At the ωB97X-D3(BJ) level, gaseous RhH(Me-amd)(OH)(CO) (Me-amd: N,N'-dimethylacetamidinate) shows a dipole moment μ of 3.71 D.
At the rev-vdW-DF2//r²SCAN+rVV10 level, the reaction Ga* + 3 F* + 2 H2(g) → Ga vacancy + GaH2F(g) + 2 HF(g) at a top Ga atom (originally bonded to 3 F and 2 O) on fluorinated beta-Ga$_2$O$_3$(010), 11.6 F/nm² (1.37 nm² cell) (remark: r2SCAN+rVV10 missed its lab check on which materials etch; the surface is metastable, as it has a lower form) shows an overall reaction energy per atom removed of 4.93 eV.
At the r²SCAN level, a boron interstitial defect (B$_\text{i}$) in α-quartz SiO$_2$ [P3$_2$21, No. 154] (charge -1, atom: B with 1 O at 1.31 Å and 2 Si at 1.96 to 1.98 Å, part of the defect) shows a ground-state Bader charge of B of -0.18 e.
According to CCSD(T)//ωB97X-D3(BJ), the insertion channel of the gas-phase SiCl$_2$ + WOF$_4$ reaction leading to WO(SiCl$_2$F)F$_3$ (remark: the same calculation in ωB97M-V missed its lab check on transition metals' reaction enthalpies) has a 298 K reaction enthalpy of -148.5 kJ/mol.
At the ωB97M-V//ωB97X-D3(BJ) level, gas-phase fragmentation of the CH$_3$OO⁻ anion to O$_2$⁻ and neutral CH$_3$ (parent molecule: methylperoxyl radical) (remark: not checked against measurements) shows a ΔE$_{diss}$(0 K) of 1.99 eV.
According to HSE06 on r²SCAN geometries, an O atom (bonded to 1 In and 2 Ga; 2.69 Å from the defect) at an O vacancy holding two H (charge +2; as one H on metal and a hydroxyl; the missing O was bonded to 3 In; nearest metals In at 1.9 Å, In at 2.1 Å, In at 2.3 Å, In at 3.1 Å and Ga at 3.3 Å) in amorphous In-Ga-Zn-O (In:Ga:Zn = 2:1:1) (remark: such values missed their lab check; a learned potential made the glass) has an electric quadrupole coupling constant C_Q of the O-17 nucleus of 3.71 MHz.
At the ωB97M-V//ωB97X-D3(BJ) level, the H⁻ + Mo(O)H⁺ ion-pair channel of gas-phase Mo(O)H$_2$ under electron impact (remark: not checked against measurements) shows a thermodynamic energy threshold E$_{thr}$ at 0 K of 10.08 eV.
At the r²SCAN+rVV10//rev-vdW-DF2 level, the C$_6$H$_6$ adlayer on the Si-terminated C49-TiSi$_2$(021) surface (a < c < b) (1.9 nm² cell) (remark: not checked against measurements; the surface itself rearranges; at best metastable in rev-vdW-DF2; a forced packing, past saturation) shows a mean energy of adsorption per adsorbed species at 3.2 nm⁻² (more negative = stronger binding, zero = unbound) of -0.28 eV.
According to r²SCAN, monoclinic (P21/c) Hf0.5Zr0.5O2 with Bi on 18.8% of the cation sites and compensating vacancies on 4.69% of the O sites (stress-free, one quasi-random Hf13Zr13Bi6O61 cell) has a one third of the trace of the static dielectric tensor at fixed strain of 21.7, a minimum principal value of the static relative permittivity tensor at fixed strain of 18.8, an intermediate principal value of the clamped static dielectric tensor of 21.7 and a highest principal component of the static clamped-strain permittivity of 24.6.
According to HISS, substitutional tungsten (W_Ga) near the interface in an amorphous HfO$_2$-on-InGa$_3$Zn$_2$O$_8$ stack, both layers amorphous (1.5 Å into the amorphous InGa3Zn2O8 from interface 1) (remark: one site in one model; one charge is only metastable; includes a wider rearrangement of the stack; the same calculation in HSE06 missed its lab check) has a Fermi level above the amorphous InGa$_3$Zn$_2$O$_8$ VBM at which charge states +2 and +1 have equal formation energy of 5.01 eV.
At the RPBE//r²SCAN+rVV10 level, the removal of one surface atom as TiO2(g) on O-covered TiN(100) at a coverage of 2.8 O atoms/nm², starting from the clean surface (0.71 nm² cell) (remark: not checked against measurements; a rebuilt layer, which a real surface needn't reach; an upper bound) shows a ΔE$_{rem}$ (minimum over sites found, any ligands supplied by the surface) of 5.17 eV.
At the HISS level, interstitial Re in diamond cubic Si [Fd-3m] (net spin 0 μB at charge +1 and 1 μB at charge 0) (remark: from an extrapolated curve; such barriers missed their lab check, and real ones can be far lower) shows a classical electron capture barrier at charge +1 from the configuration coordinate diagram of 1.88 eV.
At the rev-vdW-DF2//r²SCAN+rVV10 level, WF$_6$ on AlN(0001) with the top Al atoms 75% NH$_2$- and 25% NH$_3$-covered (coverage 1.00 per nm², intact) (remark: not checked against measurements; the gap nearly closes, so it's sensitive to the cell and method; the slab has an unscreened polarization field) shows a binding energy to the surface (negative if bound) of -0.27 eV.
According to GGA-PBEsol, Ni at the coincidence interface of Ru(0001) with β-Si3N4(0001) (one solute atom per 1.58 nm², matched at 25:3 surface cells, rotated by 30°, Si3N4 strained by 2.6% and 2.6%) (remark: not checked against measurements; an idealized interface, with no sites tried inside the Si3N4) has an E$_{seg}$,min (from a bulk Ru substitutional site, negative if bound) of -0.98 eV.
According to r²SCAN+rVV10, the ligand transfer F* + SiCl2(CH3)2 → Cl* + SiFCl(CH3)2, which hands Cl to a top Al atom (originally bonded to 4 F and 2 O) on glassy AlOF (1.39 nm² cell) (remark: not checked against measurements; one site of one small amorphous model; the starting site has a lower form) has a reactant adsorption energy before reaction (negative means binding) of -0.82 eV, an E$_{rxn}$, isolated reactants to isolated products of -0.14 eV, an energy change from the separated reactants to the products as adsorbed, desorption not included of -1.28 eV and a ΔE$_{des}$ of the gaseous product of 1.14 eV.
At the transition-state theory on rev-vdW-DF2//r²SCAN+rVV10 level, the reaction OH* + ethanedithiol → C2H5S2* + H2O (ethanedithiol = 1,2-ethanedithiol) on non-crystalline Al$_2$O$_3$ with 7.2 surface OH groups per square nanometer (1.11 nm² cell, gas at 10 Pa) (remark: this method missed its lab check on sticking probabilities; one patch of a glass that a learned potential made; the slab has a lower form) shows a common logarithm of the net per-site reaction rate in s⁻¹ at 150 °C, competition from other reactions ignored of 1.8, a common logarithm of the net per-site reaction rate in s⁻¹ at 250 °C, competition from other reactions ignored of 1.0, a common logarithm of the net per-site reaction rate in s⁻¹ at 350 °C, competition from other reactions ignored of 0.5 and a common logarithm of the net per-site reaction rate in s⁻¹ at 450 °C, competition from other reactions ignored of 0.1.